Relaxed structures from a DFT study of Sn on Si's site at the C core of the 90° Shockley partial in SiC (F-43m)

They can include metastable forms and reference structures, such as a clean host or a free molecule. Learned potentials proposed many of the starting structures, and made any amorphous part.

The defect in the dipole's cell (C288Si287Sn, charge +2), relaxed in r2SCAN:
576
Lattice="15.0888 -15.1411 0.0158 16.9147 15.1411 -0.0209 0 0 12.3218" pbc="T T T"
C 12.06 -10.413 0.01
Si 13.841 -9.775 0.008
C 13.827 -7.879 0.006
Si 15.61 -7.252 0.005
C 15.644 -5.361 0.005
C 20.928 -5.38 0.007
Si 22.702 -4.785 0.022
Si 6.601 -4.7 0.01
Si 17.431 -4.734 0.003
C 22.753 -2.901 0.024
C 27.851 -2.916 0.005
C 6.529 -2.803 0.006
C 12.187 -2.819 0.002
Si 2.883 -2.203 0.008
Si 14.029 -2.2 0.003
C 2.64 -0.31 0.021
C 14.276 -0.314 0.004
Si 6.046 0.376 0.027
C 16.266 2.211 -0.004
Si 23.484 2.747 0.045
Si 12.824 2.905 -0.002
C 18.149 4.733 -0.001
C 23.545 4.681 0.027
C 12.863 4.765 0.005
Si 14.63 5.38 0.002
Si 19.947 5.353 0.003
Si 25.344 5.371 -0.01
C 9.342 7.244 -0.002
C 14.637 7.255 0.005
C 19.967 7.252 0.001
Si 11.107 7.856 0.02
Si 16.403 7.887 -0.001
Si 21.756 7.883 0.005
C 11.084 9.716 0.048
C 16.368 9.773 -0.006
C 21.734 9.789 -0.005
Si 12.831 10.356 0.005
Si 18.132 10.406 -0.008
C 18.04 12.298 -0.017
Si 10.932 0.508 0.11
Si 24.526 -2.322 0.171
C 25.059 -0.493 0.612
Si 8.786 0.519 1.198
C 26.61 -0.478 1.312
C 13.065 -12.939 1.543
Si 14.823 -12.294 1.548
C 14.745 -10.406 1.547
C 20.035 -10.365 1.532
Si 16.508 -9.768 1.547
C 11.145 -7.857 1.547
C 16.493 -7.883 1.545
C 21.779 -7.88 1.54
Si 12.938 -7.241 1.548
Si 18.262 -7.249 1.544
C 18.29 -5.37 1.543
C 7.549 -5.292 1.547
C 12.97 -5.342 1.548
Si 20.064 -4.755 1.546
Si 9.366 -4.667 1.512
Si 14.774 -4.727 1.546
C 20.139 -2.875 1.539
C 14.874 -2.834 1.547
C 9.405 -2.73 1.458
Si 11.324 -2.162 1.527
Si 16.692 -2.205 1.539
C 22.136 -0.403 1.489
C 16.922 -0.319 1.525
Si 18.749 0.31 1.497
Si 30.184 0.308 1.506
C 3.268 2.231 1.532
C 13.637 2.224 1.54
C 18.943 2.197 1.527
C 8.448 2.321 1.473
Sn 26.22 2.699 1.528
Si 20.774 2.802 1.534
Si 4.983 2.914 1.514
Si 15.422 2.855 1.539
Si 10.203 2.955 1.531
C 15.492 4.738 1.541
C 20.841 4.707 1.542
C 10.219 4.796 1.54
C 26.245 4.852 1.538
Si 6.698 5.41 1.511
Si 11.991 5.386 1.545
Si 17.274 5.369 1.54
C 17.291 7.258 1.54
C 22.667 7.252 1.548
Si 13.751 7.875 1.546
Si 19.072 7.888 1.539
C 13.718 9.749 1.547
C 19.044 9.786 1.535
Si 15.468 10.392 1.535
Si 20.823 10.424 1.534
C 15.381 12.276 1.522
Si 17.118 12.926 1.521
C 16.908 14.819 1.513
Si 11.147 -9.765 1.551
Si 23.549 -7.288 1.551
Si 7.542 -7.226 1.558
C 23.545 -5.443 1.559
Si 25.295 -4.834 1.625
C 3.831 -2.816 1.554
Si 21.912 -2.284 1.553
Si 26.971 -2.324 1.554
Si 5.611 -2.156 1.566
C 5.34 -0.264 1.608
C 11.714 -0.293 1.585
Si 3.475 0.349 1.559
Si 13.489 0.342 1.553
Si 22.65 5.326 1.566
C 11.99 7.244 1.556
C 25.268 -2.99 1.717
C 24.165 2.048 1.655
Si 23.87 0.196 1.866
C 9.086 -0.277 2.93
Si 8.59 -2.119 3.033
C 29.306 -0.349 3.014
Si 27.442 0.24 2.996
Si 21.319 0.262 3.024
Si 7.582 2.961 3.022
C 7.582 4.804 3.047
C 15.727 -12.926 3.088
Si 17.469 -12.279 3.09
C 12.057 -10.419 3.086
C 17.4 -10.4 3.086
Si 13.839 -9.779 3.086
Si 19.151 -9.754 3.082
C 8.435 -7.855 3.108
C 13.827 -7.883 3.086
C 19.134 -7.887 3.083
Si 15.61 -7.254 3.085
Si 20.896 -7.271 3.082
Si 10.238 -7.224 3.086
C 15.645 -5.364 3.084
C 20.903 -5.417 3.085
C 10.256 -5.295 3.074
Si 22.67 -4.847 3.092
Si 12.081 -4.704 3.087
Si 17.431 -4.736 3.083
Si 6.652 -4.646 3.094
C 22.672 -3.023 3.089
C 27.855 -2.904 3.102
C 12.158 -2.801 3.095
C 17.527 -2.848 3.081
C 6.649 -2.671 3.091
Si 2.873 -2.204 3.087
Si 14.019 -2.195 3.089
Si 19.318 -2.227 3.078
C 2.64 -0.309 3.086
C 14.275 -0.308 3.104
C 19.527 -0.339 3.058
Si 0.829 0.325 3.07
Si 16.096 0.326 3.08
Si 10.865 0.363 3.102
C 11.012 2.243 3.064
C 16.272 2.212 3.077
C 21.61 2.153 3.112
C 5.831 2.346 3.066
Si 18.077 2.841 3.074
Si 29.07 2.818 3.08
Si 12.791 2.864 3.077
C 12.845 4.738 3.083
C 18.154 4.734 3.078
C 23.542 4.68 3.128
Si 9.345 5.408 3.075
Si 14.62 5.367 3.081
Si 19.953 5.356 3.082
Si 25.345 5.367 3.098
C 14.63 7.245 3.084
C 9.34 7.255 3.083
C 19.977 7.263 3.079
Si 11.11 7.851 3.102
Si 16.399 7.882 3.08
Si 21.771 7.9 3.085
C 11.094 9.7 3.129
C 16.365 9.769 3.076
C 21.764 9.828 3.075
Si 12.831 10.358 3.093
Si 18.128 10.403 3.072
C 18.035 12.295 3.063
Si 14.477 12.907 3.056
Si 5.993 0.507 3.186
C 27.346 2.107 3.205
Si 23.469 2.749 3.205
Si 24.355 -2.353 3.27
C 23.834 -0.522 3.73
Si 8.129 0.525 4.284
C 22.293 -0.506 4.405
C 13.075 -12.939 4.634
Si 14.828 -12.297 4.633
C 14.742 -10.407 4.628
C 20.035 -10.363 4.63
Si 11.152 -9.783 4.628
Si 16.507 -9.769 4.627
C 11.141 -7.872 4.623
C 16.491 -7.885 4.626
C 21.78 -7.878 4.623
Si 18.26 -7.252 4.623
Si 23.549 -7.28 4.639
Si 7.539 -7.224 4.643
Si 12.936 -7.249 4.624
C 18.287 -5.375 4.624
C 23.545 -5.43 4.645
C 7.547 -5.294 4.637
C 12.969 -5.35 4.622
Si 20.06 -4.766 4.624
Si 9.363 -4.669 4.628
Si 14.774 -4.731 4.624
C 20.131 -2.894 4.621
C 3.817 -2.829 4.622
C 14.876 -2.839 4.624
C 9.4 -2.733 4.627
Si 21.903 -2.332 4.612
Si 26.961 -2.285 4.636
Si 5.587 -2.16 4.627
Si 16.692 -2.207 4.621
C 26.735 -0.404 4.556
C 16.918 -0.32 4.62
Si 3.428 0.348 4.636
Si 13.441 0.346 4.644
Si 18.728 0.315 4.604
Si 30.169 0.309 4.573
C 3.265 2.232 4.618
C 13.628 2.224 4.621
C 18.926 2.204 4.622
C 8.439 2.324 4.559
Si 20.749 2.818 4.63
Si 4.983 2.918 4.622
Si 10.197 2.917 4.598
Si 15.42 2.851 4.617
C 15.49 4.736 4.621
C 20.833 4.72 4.628
C 26.281 4.71 4.619
C 10.216 4.772 4.61
Si 22.643 5.338 4.65
Si 6.7 5.409 4.598
Si 11.986 5.378 4.625
Si 17.274 5.366 4.619
C 11.988 7.238 4.638
C 17.29 7.255 4.619
C 22.662 7.259 4.631
Si 13.75 7.869 4.626
Si 19.071 7.884 4.619
C 13.72 9.741 4.627
C 19.041 9.781 4.612
Si 15.467 10.393 4.615
Si 20.819 10.416 4.613
C 15.379 12.282 4.603
Si 17.118 12.928 4.601
C 16.906 14.821 4.584
Si 25.302 -4.829 4.684
C 25.278 -2.981 4.741
Si 11.293 -2.162 4.652
C 5.205 -0.286 4.675
C 11.57 -0.272 4.691
C 24.558 2.136 4.735
Si 26.355 2.798 4.667
Si 24.987 0.25 4.948
C 7.828 -0.287 5.999
Si 21.507 0.258 6.048
Si 8.324 -2.153 6.107
C 19.623 -0.339 6.102
C 29.37 -0.342 6.124
Si 27.569 0.257 6.083
C 21.681 2.156 6.137
C 5.878 2.26 6.146
Si 7.586 2.947 6.109
C 7.581 4.793 6.132
Si 9.346 5.395 6.15
C 18.04 12.298 6.145
Si 14.476 12.904 6.142
C 15.729 -12.926 6.171
Si 17.468 -12.277 6.173
C 12.058 -10.417 6.17
C 17.402 -10.395 6.168
Si 13.839 -9.778 6.169
Si 19.15 -9.737 6.163
C 8.441 -7.881 6.177
C 13.824 -7.883 6.167
C 19.14 -7.868 6.164
Si 15.608 -7.253 6.166
Si 20.908 -7.25 6.163
Si 10.24 -7.245 6.165
C 15.643 -5.362 6.166
C 20.928 -5.38 6.167
C 10.27 -5.328 6.154
Si 22.701 -4.785 6.183
Si 6.6 -4.7 6.174
Si 12.088 -4.72 6.163
Si 17.431 -4.734 6.164
C 22.752 -2.902 6.185
C 27.851 -2.923 6.169
C 6.529 -2.802 6.168
C 12.186 -2.823 6.164
C 17.533 -2.845 6.161
Si 2.883 -2.202 6.17
Si 14.028 -2.202 6.164
Si 19.333 -2.222 6.153
C 2.64 -0.31 6.183
C 14.275 -0.315 6.166
Si 0.821 0.325 6.159
Si 16.084 0.325 6.154
Si 6.046 0.376 6.187
C 16.264 2.212 6.16
C 27.274 2.153 6.184
C 11.059 2.344 6.154
Si 18.069 2.844 6.158
Si 23.542 2.752 6.224
Si 29.053 2.826 6.155
Si 12.823 2.905 6.159
C 18.148 4.734 6.162
C 23.547 4.68 6.188
C 12.863 4.764 6.165
Si 25.351 5.328 6.164
Si 14.63 5.38 6.162
Si 19.947 5.354 6.166
C 9.342 7.243 6.159
C 14.637 7.255 6.166
C 19.965 7.254 6.163
Si 11.107 7.855 6.181
Si 16.402 7.887 6.16
Si 21.754 7.884 6.168
C 11.084 9.714 6.209
C 16.368 9.774 6.156
C 21.733 9.79 6.157
Si 12.832 10.352 6.166
Si 18.131 10.406 6.153
Si 24.523 -2.327 6.332
Si 10.931 0.508 6.271
C 25.057 -0.504 6.767
Si 8.785 0.519 7.359
C 26.593 -0.501 7.475
C 9.404 -2.733 7.62
C 22.167 -0.383 7.649
C 8.447 2.321 7.634
C 13.067 -12.938 7.704
Si 14.825 -12.294 7.709
C 14.744 -10.406 7.708
C 20.036 -10.365 7.693
Si 11.132 -9.808 7.711
Si 16.508 -9.767 7.707
C 11.13 -7.888 7.708
C 16.493 -7.883 7.706
C 21.779 -7.88 7.701
Si 12.93 -7.256 7.709
Si 23.549 -7.289 7.712
Si 7.543 -7.238 7.719
Si 18.263 -7.248 7.705
C 12.964 -5.352 7.709
C 18.292 -5.368 7.704
C 23.544 -5.445 7.72
C 7.549 -5.299 7.708
Si 20.067 -4.752 7.707
Si 9.365 -4.672 7.673
Si 14.771 -4.732 7.707
C 20.146 -2.869 7.7
C 3.831 -2.815 7.715
C 14.873 -2.837 7.708
Si 21.923 -2.273 7.714
Si 26.968 -2.335 7.715
Si 5.611 -2.155 7.727
Si 11.322 -2.164 7.689
Si 16.693 -2.206 7.7
C 11.712 -0.295 7.746
C 16.925 -0.319 7.686
Si 13.488 0.341 7.714
Si 18.755 0.311 7.658
Si 30.182 0.311 7.668
Si 3.477 0.35 7.72
C 3.273 2.231 7.693
C 13.635 2.224 7.701
C 18.951 2.199 7.688
Si 26.272 2.723 7.707
Si 20.79 2.803 7.693
Si 4.986 2.914 7.675
Si 15.419 2.855 7.7
Si 10.202 2.955 7.692
C 15.49 4.738 7.702
C 20.843 4.708 7.703
C 26.244 4.665 7.698
C 10.219 4.796 7.701
Si 22.652 5.325 7.727
Si 6.699 5.41 7.672
Si 11.991 5.386 7.706
Si 17.273 5.37 7.701
C 11.99 7.244 7.718
C 17.29 7.259 7.701
C 22.666 7.25 7.709
Si 13.751 7.873 7.708
Si 19.071 7.889 7.7
C 13.719 9.747 7.709
C 19.044 9.786 7.696
Si 15.467 10.393 7.696
Si 20.822 10.424 7.695
C 15.379 12.28 7.683
Si 17.117 12.927 7.682
C 16.906 14.82 7.675
Si 25.294 -4.838 7.787
C 5.341 -0.263 7.768
C 24.382 2.105 7.816
C 25.264 -2.997 7.877
Si 23.918 0.229 8.029
C 9.085 -0.277 9.091
Si 27.402 0.257 9.115
C 15.735 -12.926 9.243
Si 17.473 -12.278 9.248
C 12.055 -10.425 9.248
C 17.401 -10.399 9.247
Si 13.837 -9.783 9.247
Si 19.151 -9.753 9.242
C 13.825 -7.887 9.247
C 19.135 -7.886 9.244
Si 15.608 -7.255 9.246
Si 20.897 -7.269 9.242
Si 10.236 -7.236 9.245
C 15.644 -5.365 9.245
C 20.904 -5.415 9.246
C 10.255 -5.303 9.234
Si 12.079 -4.709 9.247
Si 17.431 -4.735 9.244
C 22.675 -3.02 9.25
C 17.53 -2.848 9.241
Si 2.873 -2.204 9.247
Si 14.018 -2.196 9.249
Si 19.323 -2.224 9.238
Si 8.589 -2.119 9.194
C 2.642 -0.309 9.246
C 19.537 -0.336 9.216
C 29.289 -0.339 9.168
Si 0.832 0.326 9.228
Si 16.096 0.327 9.24
Si 21.336 0.267 9.179
C 11.012 2.243 9.225
C 16.271 2.212 9.236
C 27.251 2.157 9.198
C 5.832 2.347 9.227
Si 18.077 2.842 9.23
Si 29.043 2.815 9.214
Si 12.79 2.864 9.238
Si 7.583 2.961 9.183
C 12.845 4.738 9.245
C 18.154 4.735 9.237
C 7.582 4.804 9.208
Si 25.352 5.325 9.245
Si 9.345 5.408 9.236
Si 14.619 5.367 9.243
Si 19.953 5.357 9.241
C 14.63 7.245 9.246
C 9.34 7.254 9.244
C 19.975 7.264 9.239
Si 16.398 7.882 9.241
Si 21.77 7.9 9.244
C 16.365 9.769 9.236
C 21.764 9.828 9.235
Si 18.128 10.403 9.233
C 18.035 12.295 9.223
Si 14.471 12.913 9.215
C 8.441 -7.884 9.256
Si 22.67 -4.844 9.253
Si 6.651 -4.646 9.251
C 27.855 -2.909 9.26
C 12.156 -2.804 9.255
C 6.649 -2.671 9.25
C 14.274 -0.309 9.264
Si 10.865 0.362 9.262
Si 5.993 0.508 9.346
C 21.65 2.155 9.256
Si 23.531 2.755 9.345
C 23.544 4.68 9.288
Si 11.11 7.85 9.263
C 11.094 9.699 9.29
Si 12.831 10.356 9.254
Si 24.356 -2.349 9.429
C 23.84 -0.515 9.895
Si 8.13 0.525 10.446
C 22.297 -0.503 10.566
C 26.732 -0.403 10.693
Si 30.169 0.307 10.723
C 8.439 2.324 10.72
C 16.906 14.821 10.739
C 13.078 -12.939 10.764
Si 14.83 -12.296 10.778
C 14.743 -10.407 10.788
C 20.035 -10.363 10.791
Si 11.152 -9.783 10.79
Si 16.507 -9.769 10.787
C 11.141 -7.872 10.785
C 16.492 -7.885 10.787
C 21.78 -7.878 10.783
Si 18.26 -7.252 10.784
Si 23.549 -7.279 10.799
Si 7.539 -7.224 10.79
Si 12.936 -7.249 10.786
C 18.287 -5.375 10.785
C 23.545 -5.429 10.806
C 7.547 -5.294 10.789
C 12.97 -5.35 10.783
Si 20.061 -4.765 10.784
Si 25.302 -4.827 10.845
Si 9.363 -4.669 10.785
Si 14.774 -4.731 10.785
C 20.132 -2.893 10.782
C 3.818 -2.829 10.783
C 14.877 -2.839 10.784
C 9.4 -2.733 10.787
Si 21.905 -2.33 10.772
Si 26.96 -2.284 10.786
Si 5.587 -2.161 10.787
Si 11.292 -2.162 10.812
Si 16.692 -2.206 10.781
C 5.206 -0.286 10.835
C 16.919 -0.319 10.778
Si 3.428 0.348 10.797
Si 13.44 0.346 10.804
Si 18.729 0.315 10.76
C 3.265 2.232 10.779
C 13.628 2.224 10.781
C 18.929 2.204 10.772
Si 20.753 2.818 10.772
Si 26.356 2.798 10.754
Si 4.983 2.918 10.783
Si 10.197 2.917 10.759
Si 15.42 2.851 10.777
C 15.49 4.736 10.781
C 20.833 4.719 10.785
C 26.282 4.71 10.782
C 10.216 4.772 10.772
Si 22.643 5.338 10.807
Si 6.7 5.409 10.758
Si 11.986 5.378 10.787
Si 17.274 5.366 10.779
C 11.988 7.238 10.8
C 17.29 7.255 10.78
C 22.662 7.259 10.788
Si 13.75 7.869 10.788
Si 19.071 7.884 10.78
C 13.72 9.742 10.788
C 19.041 9.781 10.773
Si 15.467 10.393 10.774
Si 20.819 10.416 10.773
C 15.379 12.281 10.759
Si 17.118 12.927 10.76
C 25.277 -2.979 10.901
C 11.57 -0.272 10.851
C 24.561 2.14 10.908
Si 24.99 0.254 11.114
C 7.827 -0.287 12.161
Si 27.597 0.233 12.206
Si 21.493 0.253 12.206
C 27.378 2.103 12.168
C 15.722 -12.927 12.327
Si 17.464 -12.278 12.332
C 17.401 -10.396 12.328
Si 19.15 -9.738 12.324
C 8.435 -7.852 12.325
C 19.14 -7.869 12.325
Si 20.908 -7.25 12.324
Si 10.242 -7.233 12.324
C 10.271 -5.32 12.313
Si 12.091 -4.715 12.324
C 17.531 -2.845 12.321
Si 8.325 -2.153 12.267
Si 19.33 -2.224 12.313
C 29.386 -0.354 12.278
C 19.615 -0.341 12.261
Si 0.819 0.325 12.317
Si 16.085 0.325 12.313
C 21.647 2.153 12.284
C 5.877 2.259 12.308
C 11.06 2.344 12.315
Si 18.071 2.843 12.314
Si 29.088 2.827 12.286
Si 7.586 2.947 12.271
C 7.581 4.794 12.293
Si 9.346 5.396 12.311
Si 14.482 12.899 12.3
